Calculated properties

According to RPBE, interstitial-O-containing asymmetric Σ27 GB in bcc W, planes (1 -4 1)/(-11 -4 5), misorientation angle 35.4° (site ranked 29 of 88 from the most stable by a learned potential, 0.78 solute atoms per nm²) (remark: not checked against measurements; the solute changed the boundary's structure) has a segregation energy relative to the most stable bulk W site (negative = bound) of -2.23 eV.